DFT results

HSE06 ΔSCF on r2SCAN+rVV10 geometries predicts that a Hf atom (bonded to 4 Cl, and to 2 F of the surface) of intact adsorbed HfCl4 on fluorinated monoclinic HfO₂(1̄11) with a surface F density of 18.3 × 10¹⁴ cm⁻² (coverage = 0.76/nm2) (remark: not checked against measurements; the surface is metastable, as it has a lower form; partly dissociated, with a bond stretched by over 18%; a bond of the surface opens; less sure for a transition metal in a compound) has an E_B(Hf 4f7/2) − E_B(Hf 4f7/2 of Hf bonded to 4 Cl in gas-phase HfCl₄) of -0.55 eV.